transition-state theory on r2SCAN+rVV10 predicts that the reaction RuO4 → RuO4* (between the inhibitors) at a full inhibitor layer of octylphosphonic acid (bound by OctPO3H2 → PC8H18O3* + ½ H2; 5.4 per nm²), less one molecule per cell, on bare copper(111) (1.48 nm² cell, gas at 10 Pa) (remark: not checked against measurements; from a constrained structure, not a true saddle; the inhibitors move aside, over an unknown barrier; the reference layer relaxed to a lower form; the top may be a constrained point on the way into the layer; with estimated vibrations) has a log10 of the net rate per site in s⁻¹ at 150 °C, ignoring competing reactions of 2.7, a log10 of the net rate per site in s⁻¹ at 250 °C, ignoring competing reactions of 2.3 and a log10 of the net rate per site in s⁻¹ at 350 °C, ignoring competing reactions of 2.0.
transition-state theory on r2SCAN+rVV10 predicts that the reaction OMe* + MoCl5 → Cl* + MoCl4(OMe) on OCH3-functionalized α-cristobalite SiO2(101) (4.9 groups nm⁻²) (1.63 nm² cell, gas at 10 Pa) (remark: this method missed its lab check on sticking probabilities; an approximate top, which may be no true saddle; with estimated vibrations) has a log10 of the net rate per site in s⁻¹ at 150 °C, ignoring competing reactions of -8.1, a log10 of the net rate per site in s⁻¹ at 250 °C, ignoring competing reactions of -7.0, a log10 of the net rate per site in s⁻¹ at 350 °C, ignoring competing reactions of -6.2 and a log10 of the net rate per site in s⁻¹ at 450 °C, ignoring competing reactions of -5.6.
transition-state theory on rev-vdW-DF2//r2SCAN+rVV10 gives the reaction [C5H13O2Si]* + MoCl5 → Cl* + [C5H13O2Si]MoCl4* at a full inhibitor layer of trimethoxy(propyl)silane (bound by Si(nPr)(OMe)3 + H* → SiC5H13O2* + CH4O; 2.5 per nm²) on amorphous HfO2 with 6.7 OH/nm² (1.19 nm² cell, gas at 10 Pa) (remark: not checked against measurements; an unconfirmed saddle; its electronic state is in doubt; one patch of a glass that a learned potential made; the product can fall back, so it assumes a further step that takes 1 s; with estimated vibrations) a log10 of the net rate per site in s⁻¹ at 250 °C, ignoring competing reactions of -21.2, a log10 of the net rate per site in s⁻¹ at 400 °C, ignoring competing reactions of -19.5 and a log10 of the net rate per site in s⁻¹ at 550 °C, ignoring competing reactions of -18.4.
transition-state theory on r2SCAN+rVV10 predicts that the reaction GaMe3 → GaMe2* + Me* (GaMe3 = trimethylgallium) at a full inhibitor layer of aniline (bound by aniline → C6H6N* + ½ H2; 4.5 per nm²), less one molecule per cell, on bare TiN(100) (1.78 nm² cell, gas at 10 Pa) (remark: not checked against measurements; from a constrained structure, not a true saddle; the product can fall back, so it assumes a further step that takes 1 s; with estimated vibrations) has a log10 of the net rate per site in s⁻¹ at 150 °C, ignoring competing reactions of -8.6, a log10 of the net rate per site in s⁻¹ at 250 °C, ignoring competing reactions of -9.9 and a log10 of the net rate per site in s⁻¹ at 350 °C, ignoring competing reactions of -10.7.
transition-state theory on HSE06-D3(BJ)//r2SCAN+rVV10 gives the reaction O-H* + AsH3 → O-AsH2* + H2 (with that O pulled off the surface in the product's settled form, so that the unit has no bond to the surface) on amorphous Al2O3 with 7.2 OH/nm² (1.11 nm² cell, gas at 10 Pa) (remark: r2SCAN+rVV10 missed its lab check on sticking probabilities; a lower path may exist; a product has no bond to the surface, and might desorb; includes a surface proton's move; one patch of a glass that a learned potential made; the slab has a lower form) a log10 of the net rate per site in s⁻¹ at 150 °C, ignoring competing reactions of -18.0, a log10 of the net rate per site in s⁻¹ at 250 °C, ignoring competing reactions of -14.5, a log10 of the net rate per site in s⁻¹ at 350 °C, ignoring competing reactions of -12.1 and a log10 of the net rate per site in s⁻¹ at 450 °C, ignoring competing reactions of -10.4.
transition-state theory on optB88-vdW//r2SCAN+rVV10 predicts that the reaction Mo(NMe2)4 → C8H23MoN4* + H* (by C-H scission; Mo(NMe2)4 = tetrakis(dimethylamido)molybdenum) at a full inhibitor layer of butanethiol (bound by BuSH → C4H9S* + ½ H2; 6.1 per nm²) on bare tungsten(110) (1.48 nm² cell, gas at 10 Pa) (remark: not checked against measurements; from a constrained structure, not a true saddle; the final products' energy is unknown; with estimated vibrations) has a log10 of the net rate per site in s⁻¹ at 150 °C, ignoring competing reactions of -89.0, a log10 of the net rate per site in s⁻¹ at 250 °C, ignoring competing reactions of -73.2 and a log10 of the net rate per site in s⁻¹ at 350 °C, ignoring competing reactions of -62.4.
transition-state theory on r2SCAN+rVV10 gives the reaction Hf(NMe2)4 → C8H23HfN4* + H* (by C-H scission; Hf(NMe2)4 = tetrakis(dimethylamido)hafnium) at a full inhibitor layer of diethyl disulfide (bound by Et2S2 → 2 C2H5S*; 2.5 per nm²) on bare ruthenium(0001) (1.57 nm² cell, gas at 10 Pa) (remark: not checked against measurements; assumes that the H is carried off; the inhibitors move aside, over an unknown barrier; with estimated vibrations) a log10 of the net rate per site in s⁻¹ at 150 °C, ignoring competing reactions of -11.4, a log10 of the net rate per site in s⁻¹ at 250 °C, ignoring competing reactions of -10.5 and a log10 of the net rate per site in s⁻¹ at 350 °C, ignoring competing reactions of -9.9.
transition-state theory on optB88-vdW//r2SCAN+rVV10 predicts that the reaction Hf(MeCp)2Me2 → Hf(MeCp)Me2* + MeCp* (Hf(MeCp)2Me2 = dimethylbis(methylcyclopentadienyl)hafnium) on bare molybdenum(110) (1.12 nm² cell, gas at 10 Pa) (remark: r2SCAN+rVV10 missed its lab check on sticking probabilities; a higher saddle may lie on the way; crowded by its periodic images; the adsorbed molecule has a nearly broken bond; the saddle covers only part of the step; the saddle may be that of another motion; with estimated vibrations) has a log10 of the net rate per site in s⁻¹ at 150 °C, ignoring competing reactions of 4.1, a log10 of the net rate per site in s⁻¹ at 250 °C, ignoring competing reactions of 4.1, a log10 of the net rate per site in s⁻¹ at 350 °C, ignoring competing reactions of 4.0 and a log10 of the net rate per site in s⁻¹ at 450 °C, ignoring competing reactions of 4.0.
transition-state theory on optB88-vdW//r2SCAN+rVV10 gives the reaction Si-H* + HfCp(NMe2)3 → Si-NMe2* + HfH(C5H5)(NMe2)2 (HfCp(NMe2)3 = (cyclopentadienyl)tris(dimethylamido)hafnium) on β-Si3N4(0001) with 6.0 Si-H and 6.0 NH per nm² (1.50 nm² cell, gas at 10 Pa) (remark: r2SCAN+rVV10 missed its lab check on sticking probabilities; with estimated vibrations) a log10 of the net rate per site in s⁻¹ at 150 °C, ignoring competing reactions of -16.7, a log10 of the net rate per site in s⁻¹ at 250 °C, ignoring competing reactions of -14.7, a log10 of the net rate per site in s⁻¹ at 350 °C, ignoring competing reactions of -13.2 and a log10 of the net rate per site in s⁻¹ at 450 °C, ignoring competing reactions of -12.2.